Q: What does MACE-MPA-0 (machine-learned potential) give for a (001)-oriented tetragonal MoO$_{6}$Sc$_{2}$ surface (P4$_{2}$/mnm) (film 4.6 angstroms in thickness)?
A: The surface formation energy is 1.47 J/m2.

Task: estimate the r²SCAN+D3(BJ) result for a neutral tellurium vacancy (V$_{Te}$) (site 2 of 2) in monoclinic Se$_{4}$Te$_{3}$ (C2/m) (35-atom supercell, Te-rich conditions).
Answer: E$_{form}$ -0.33 eV

Q: What does optB86b-vdW give for orthorhombic BiNi$_{2}$Sc$_{4}$Zr (Fmmm)?
A: The average DOS within approximately ±0.4 eV of the Fermi level is 1.124 states/eV per atom.

Task: estimate the DFT-HSE06 result for Cl3 H1 Mn1 (P1̄) (remark: not the ground state).
Answer: calculated electronic band gap 4.54 eV